Q: What does rev-vdW-DF2 give for the iridium (100) surface with adsorbed SiH (periodic surface cell of 1.19 square nanometres)?
A: The E$_{form}$ per adsorbate (mean, 0.8 nm⁻², reference states SiH$_{4}$(g), H$_{2}$(g)) is -2.98 eV, the E$_{form}$ per adsorbate (mean, 2.5 nm⁻², reference states SiH$_{4}$(g), H$_{2}$(g)) is -3.01 eV, the E$_{form}$ per adsorbate (mean, 5.0 nm⁻², reference states SiH$_{4}$(g), H$_{2}$(g)) is -3.05 eV, the E$_{form}$ per adsorbate (mean, 7.6 nm⁻², reference states SiH$_{4}$(g), H$_{2}$(g)) is -2.92 eV, the E$_{form}$ per adsorbate (mean, 8.4 nm⁻², reference states SiH$_{4}$(g), H$_{2}$(g)) is -2.78 eV and the E$_{form}$ per adsorbate (mean, 10.1 nm⁻², reference states SiH$_{4}$(g), H$_{2}$(g)) is -2.54 eV.

Task: estimate the optB88-vdW//rev-vdW-DF2 result for the rhodium (100) surface with adsorbed SiF (periodic surface cell of 1.16 square nanometres) (remark: lies above a mixture of thinner and denser layers in rev-vdW-DF2).
Answer: adlayer formation energy per adsorbate at 2.6 nm⁻², from HF(g), SiH$_{4}$(g) and H$_{2}$(g) -3.79 eV